First-principles data

SevenNet-0 (machine-learned potential) predicts that trigonal ClI$_{2}$Na$_{3}$ (space group P$\bar{3}$m1, No. 164) (-1.5% (0001) biaxial strain) has a total energy per atom referenced to zero strain of 1.316 meV atom⁻¹ and an average in-plane normal stress (+ tensile, − compressive) of -0.468 GPa.